B-Ta2O5 (C2/c), Mg on Ta's site by DFT (r2SCAN) (remark: this charge state isn't settled) → Mg–O nearest-neighbour bond length for charge +1 2.00 Å, magnesium displacement from the lattice site in the +1 charge state 0.29 Å, Mg–O nearest-neighbour bond length for charge 0 1.99 Å, magnesium displacement from the lattice site in the 0 charge state 0.37 Å, Mg–O nearest-neighbour bond length for charge -2 2.00 Å, magnesium displacement from the lattice site in the -2 charge state 0.11 Å